First-principles data

r2SCAN run on a-GaZnO (Ga:Zn = 1:1), Ga atom (bonded to 4 O at 1.80 to 1.87 Å) (the higher in coupling of 2 such), undefected host, quenched structure no. 7 (remark: such values missed their lab check; a learned potential made the glass) finished: ⁷¹Ga C_Q = -11.9 MHz, quadrupolar asymmetry = 0.54